First-principles data

HSE06@PBE gives Li4Cd2SiGeO8 [C2] a calculated band gap of 4.16 eV.
PBE predicts that Mg2Zn3CdSSe5 [P3m1] has a formation energy of -0.86 eV per atom.
LDA gives the Sb_W defect (next to 4 Se, 2 Te and 2 W) in MoW3Se4Te4 [No. 6] (1 out of 6) (remark: doubtful: it includes the strain energy of another functional's geometry) a substitution energy of 2.56 eV.
PBE+D3(BJ) predicts that the Y_Hf defect (site 2 of 3) in ZrHf3S7Se [No. 1] (1 out of 6) has a lattice constant a of 3.666 Å, a lattice constant b of 6.349 Å, a lattice constant c of 12.01 Å, a mean distance from the doped site to its 6 nearest neighbours of 2.667 Å and a change in volume per atom of 0.717 %.